Calculated properties

With HSE06, we obtain for the (103) face of tetragonal LiErO₂ (outermost layer Er, subsurface O, from the bulk band edges) (remark: 4f levels left out) an ionization potential of 4.89 eV. Calculations on the (11-26) surface of CrTi3S6 in R-3 (ending in 3 S over CrTi3) with r²SCAN yield a moment within spheres of topmost atoms (Cr) of 3.46 μB. With r²SCAN, we obtain for the (101) face of Ag2 Ce1 Ge2 in I4/mmm (outermost layer Ce, subsurface Ag) a work function of 2.28 eV. With r2SCAN with HSE06 band edges, we obtain for the v_Sc defect in F8 Sc2 Sr1 in C2/m (remark: further charges may be stable) an emission width at 300 K (electron capture at charge -2) of 0.91 eV. With r²SCAN, we obtain for the (010) surface of thortveitite-type In2Ge2O7 in C2/m (ending in In over 2 O) a filled surface states above valence top of 0.40 eV and a tensile surface stress averaged over directions of 1.1 N/m. With r²SCAN, we obtain for the (101) face of In3 Zr1 in I4/mmm (outermost layer a half-occupied layer of In, subsurface In, In and Zr) a work function of 4.30 eV. With r2SCAN+U, we obtain for the (101̄4) face of F6 Ni1 Sn1 in R3̄ (outermost layer a half-occupied layer of F, subsurface a half-occupied layer of F and NiSnF₂) a surface energy of 0.85 J/m2. Calculations on Ba2CaTeO6 in Fm-3m with r2SCAN with HSE06 band edges (remark: only lower bounds) yield a p type limit above valence band of 0.75 eV. With r2SCAN+rVV10, we obtain for Au2 Se1 Te1 in Cm a nearest neighbours (Au–Se) of 2.46 Å and a nearest neighbours (Au–Te) of 2.60 Å. With r²SCAN, we obtain for the (001) face of La1 Ni4 Sn1 in Cmmm (outermost layer Ni₂Sn, subsurface LaNi₂) a work function of 4.73 eV. With DD-RSH-CAM, we obtain for S vacancy in Ge2P2S6 in Pc (site 2a at 0.97 0.23 0.55) (remark: further charges may be stable) a transition level above valence band (+2/+1) of 0.37 eV, a transition level below conduction band (+2/+1) of 2.84 eV, a transition level above valence band (+1/0) of 0.44 eV, a transition level below conduction band (+1/0) of 2.77 eV, a transition level above valence band (0/-1) of 2.60 eV and a transition level below conduction band (0/-1) of 0.60 eV. With r2SCAN with HSE06 band edges, we obtain for the As_S defect in As1 Cd1 Ga1 S1 in R3m (in the growth environment that most promotes this defect) (remark: further charges may be stable) a formation energy with Fermi level at valence band top (charge 0) of 0.96 eV and a formation energy with Fermi level at valence band top (charge -1) of 1.34 eV. Calculations on the v_In (q = 0) defect in Cu3Au-type Pt₃In (In-rich chemical potentials) with r²SCAN yield a unrelaxed formation energy of 3.17 eV and a change of net moment of 0.0 μB. Calculations on O on N's site in C8H8Cu2N8 in P21/c (site 4e at 0.06 0.2 0.72, in equilibrium with the phases into which the crystal would decompose) with r2SCAN+rVV10 with HSE06 band edges yield a formation energy with Fermi level in mid gap of 1.87 eV. With r²SCAN, we obtain for the (10-10) surface of NiAs-type TiSe in P63/mmc (ending in Se over 2 Ti) a surface energy of 0.86 J/m2. Calculations on the (201) face of Mg4 Mn1 O5 in C2/m (outermost layer a half-occupied layer of Mn, subsurface O, from the bulk band edges) with r2SCAN+U yield an electron affinity of 0.32 eV.